non-crystalline InGaZnO4 formed by cooling at 270 kelvin per picosecond, Ga atom (bonded to 4 O; 3.86 Å from the defect) at interstitial H (charge -1; as a hydroxyl; nearest metals Ga at 2.5 Å, Ga at 2.6 Å, Zn at 2.6 Å, Ga at 2.8 Å and Zn at 2.9 Å) | r²SCAN (remark: such values missed their lab check; a learned potential made the glass; it may ionize in a larger cell; metals trap two of the electrons, and in HSE06 such forms are almost never as stable as charge +1) | ⁷¹Ga quadrupole coupling C_Q (eQV_zz/h) 18.2 MHz | quadrupolar asymmetry 0.25
a-In–Ga–Zn–O with cation ratio In:Ga:Zn = 1:3:2, Ga atom (bonded to 4 O at 1.83 to 1.87 Å) (the lower in coupling of 2 such), quenched sample no. 5, free of defects | LAK on r2SCAN geometries (remark: such values missed their lab check; a learned potential made the glass) | ⁷¹Ga quadrupole coupling C_Q (eQV_zz/h) 10.3 MHz
amorphous In-Ga oxide (In:Ga = 3:1), Ga atom (bonded to 4 O; 2.88 Å from the defect) at interstitial H (charge -1; as a hydroxyl; nearest metals In at 2.4 Å, In at 2.5 Å, In at 2.6 Å, Ga at 2.9 Å and In at 2.9 Å) | HSE06 on r2SCAN geometries (remark: such values missed their lab check; a learned potential made the glass; it may ionize in a larger cell; metals trap two of the electrons, and in HSE06 such forms are almost never as stable as charge +1) | ⁷¹Ga quadrupole coupling C_Q (eQV_zz/h) -16.6 MHz
a-GaZnO (Ga:Zn = 1:2), Ga atom (bonded to 4 O; 3.91 Å from the defect) at an O vacancy (charge +2; the missing O was bonded to 2 Ga and 2 Zn; nearest metals Ga at 2.1 Å, Zn at 2.4 Å, Zn at 2.8 Å, Ga at 3.0 Å and Zn at 3.4 Å) | LAK on r2SCAN geometries (remark: such values missed their lab check; a learned potential made the glass; includes a lasting rearrangement of the glass) | ⁷¹Ga quadrupole coupling C_Q (eQV_zz/h) 23.8 MHz
amorphous In-Ga oxide (In:Ga = 1:1), Ga atom (neighbours O at 1.81, 1.84 and 1.92 Å; H at 1.60 Å; nearest metal Ga at 2.93 Å; 1.6 Å from the defect) at an O vacancy holding two H (charge 0; as two H on metals; the missing O was bonded to 1 In and 2 Ga; nearest metals Ga at 1.8 Å, In at 2.1 Å, Ga at 2.9 Å, Ga at 3.0 Å and Ga at 3.3 Å) | HSE06 on r2SCAN geometries (remark: such values missed their lab check; a learned potential made the glass; includes a lasting rearrangement of the glass) | ⁷¹Ga quadrupole coupling C_Q (eQV_zz/h) -18.1 MHz | quadrupolar asymmetry 0.74
amorphous Ga-Zn oxide (Ga:Zn = 1:5), Ga atom (bonded to 4 O; 3.65 Å from the defect) at an O vacancy holding one H (charge +1; as H on metal; the missing O was bonded to 1 Ga and 3 Zn; nearest metals Zn at 1.5 Å, Zn at 2.1 Å, Zn at 2.1 Å, Ga at 2.4 Å and Zn at 3.4 Å) | HSE06 on r2SCAN geometries (remark: such values missed their lab check; a learned potential made the glass; the sign means little, as η is near 1) | ⁷¹Ga quadrupole coupling C_Q (eQV_zz/h) 5.9 MHz
amorphous Ga-Zn oxide (Ga:Zn = 5:1), Ga atom (with a share of the trapped electrons; neighbours O at 1.81, 1.84, 1.85 and 1.85 Å; nearest metal Ga at 2.80 Å; 2.34 Å from the defect) at an O vacancy (charge 0; the missing O was bonded to 2 Ga and 2 Zn; nearest metals Zn at 1.6 Å, Ga at 1.6 Å, Zn at 2.2 Å, Ga at 2.3 Å and Ga at 3.2 Å) | r²SCAN (remark: such values missed their lab check; a learned potential made the glass) | ⁷¹Ga quadrupole coupling C_Q (eQV_zz/h) 28.1 MHz | quadrupolar asymmetry 0.46
a-In–Ga–Zn–O with cation ratio In:Ga:Zn = 2:2:1, Ga atom (bonded to 5 O at 1.86 to 2.19 Å), quenched sample no. 2, free of defects | HSE06 on r2SCAN geometries (remark: such values missed their lab check; a learned potential made the glass; the sign means little, as η is near 1) | ⁷¹Ga quadrupole coupling C_Q (eQV_zz/h) 16.1 MHz
a-GaZnO (Ga:Zn = 2:1), Ga atom (bonded to 5 O; 3.25 Å from the defect) at an O vacancy holding one H (charge +1; as H on metal; the missing O was bonded to 3 Ga; nearest metals Ga at 1.9 Å, Ga at 2.4 Å, Ga at 2.6 Å, Ga at 3.0 Å and Zn at 3.3 Å) | HSE06 on r2SCAN geometries (remark: such values missed their lab check; a learned potential made the glass; includes a lasting rearrangement of the glass) | ⁷¹Ga quadrupole coupling C_Q (eQV_zz/h) -10.2 MHz
a-In–Ga–Zn–O with cation ratio In:Ga:Zn = 2:3:1, Ga atom (bonded to 5 O; 2.87 Å from the defect) at an O vacancy holding two H (charge +2; as one H on metal and a hydroxyl; the missing O was bonded to 1 In and 2 Ga; nearest metals Ga at 2.0 Å, In at 2.0 Å, Ga at 2.5 Å, Zn at 3.5 Å and Ga at 3.5 Å) | r²SCAN (remark: such values missed their lab check; a learned potential made the glass) | ⁷¹Ga quadrupole coupling C_Q (eQV_zz/h) -24.1 MHz | quadrupolar asymmetry 0.47
amorphous Ga2O3, Ga atom (bonded to 4 O; 3.76 Å from the defect) at interstitial H (charge +1; as a hydroxyl; nearest metals Ga at 2.5 Å, Ga at 2.6 Å, Ga at 2.6 Å, Ga at 3.2 Å and Ga at 3.3 Å) | LAK on r2SCAN geometries (remark: such values missed their lab check; a learned potential made the glass) | ⁷¹Ga quadrupole coupling C_Q (eQV_zz/h) -7.7 MHz
a-In–Ga–Zn–O with cation ratio In:Ga:Zn = 1:3:6, Ga atom (bonded to 4 O; 3.86 Å from the defect) at an O vacancy holding two H (charge +2; as one H on metal and a hydroxyl; the missing O was bonded to 1 In, 1 Ga and 1 Zn; nearest metals Ga at 2.1 Å, Zn at 2.5 Å, In at 2.7 Å, Zn at 3.3 Å and Ga at 3.5 Å) | r²SCAN (remark: such values missed their lab check; a learned potential made the glass) | ⁷¹Ga quadrupole coupling C_Q (eQV_zz/h) -18.4 MHz | quadrupolar asymmetry 0.46
amorphous In-Ga oxide (In:Ga = 1:2), Ga atom (with a share of the trapped electrons; neighbours O at 1.88, 1.97, 1.98 and 1.99 Å; nearest metal Ga at 2.72 Å; 1.74 Å from the defect) at an O vacancy (charge 0; the missing O was bonded to 1 In and 2 Ga; nearest metals Ga at 1.6 Å, Ga at 1.7 Å, In at 2.2 Å, In at 3.3 Å and Ga at 3.5 Å) | LAK on r2SCAN geometries (remark: such values missed their lab check; a learned potential made the glass) | ⁷¹Ga quadrupole coupling C_Q (eQV_zz/h) 23.7 MHz | quadrupolar asymmetry 0.71
a-In–Ga–Zn–O with cation ratio In:Ga:Zn = 2:1:1, Ga atom (bonded to 4 O; 3.89 Å from the defect) at an O vacancy holding one H (charge -1; as H on metal; the missing O was bonded to 1 In, 1 Ga and 1 Zn; nearest metals In at 2.2 Å, In at 2.6 Å, Ga at 3.3 Å, Zn at 3.6 Å and Ga at 3.8 Å) | r²SCAN (remark: such values missed their lab check; a learned potential made the glass; it may ionize in a larger cell; metals trap two of the electrons, and in HSE06 such forms are almost never as stable as charge +1; includes a lasting rearrangement of the glass) | ⁷¹Ga quadrupole coupling C_Q (eQV_zz/h) -19.5 MHz | quadrupolar asymmetry 0.59
a-In–Ga–Zn–O with cation ratio In:Ga:Zn = 1:1:4, Ga atom (bonded to 4 O at 1.82 to 1.92 Å), quenched sample no. 3, free of defects | HSE06 on r2SCAN geometries (remark: such values missed their lab check; a learned potential made the glass) | ⁷¹Ga quadrupole coupling C_Q (eQV_zz/h) -17.1 MHz
amorphous In-Ga oxide (In:Ga = 1:5), Ga atom (bonded to 4 O at 1.82 to 1.88 Å) (the 3rd highest in coupling of 3 such), defect-free, quenched sample 1 | LAK on r2SCAN geometries (remark: such values missed their lab check; a learned potential made the glass) | ⁷¹Ga quadrupole coupling C_Q (eQV_zz/h) -19.9 MHz
a-In–Ga–Zn–O with cation ratio In:Ga:Zn = 1:4:1, Ga atom (bonded to 4 O at 1.83 to 1.89 Å) (the 3rd highest in coupling of 3 such), quenched sample no. 2, free of defects | r2SCAN with semicore states (remark: such values missed their lab check; a learned potential made the glass) | ⁷¹Ga quadrupole coupling C_Q (eQV_zz/h) -5.8 MHz
a-In–Ga–Zn–O with cation ratio In:Ga:Zn = 5:1:3, Ga atom (bonded to 4 O; 3.22 Å from the defect) at interstitial H (charge -1; as H on metal; nearest metals Zn at 1.7 Å, In at 1.8 Å, Zn at 2.6 Å, Zn at 3.1 Å and Ga at 3.2 Å) | LAK on r2SCAN geometries (remark: such values missed their lab check; a learned potential made the glass; usually not the lowest form at this charge) | ⁷¹Ga quadrupole coupling C_Q (eQV_zz/h) 6.4 MHz